According to PBE, ordered AgBr0.75Cl0.25 (Pm-3m, cubic) has an elastic-constant Debye temperature TD of 136.5 K.
According to SevenNet-0 (machine-learned potential), MgZnSnGeO6 (R3) has an elastic-constant Debye temperature TD of 462.8 K.
According to PBEsol, ordered Mg0.75Cd0.25O (Pm-3m, cubic) has an elastic-constant Debye temperature TD of 668.7 K.
According to PET-OMAD-S (machine-learned potential), ordered LiZnAs0.5P0.5 (P-4m2, tetragonal) has an elastic-constant Debye temperature TD of 430.0 K.
According to PBE, GaAs has an elastic-constant Debye temperature TD of 322.6 K. As measured, it has a Debye temperature of 360 K (zinc blende, calorimetric).
At the LDA level, Sc6B2TlSn (Fm-3m) shows an elastic-constant Debye temperature TD of 443.5 K.
At the SevenNet-0 (machine-learned potential) level, ordered CdSe0.375S0.125Te0.5 (P3m1, trigonal) shows an elastic-constant Debye temperature TD of 139.8 K.
At the SevenNet-0 (machine-learned potential) level, L10 PtPd shows an elastic-constant Debye temperature TD of 228.6 K.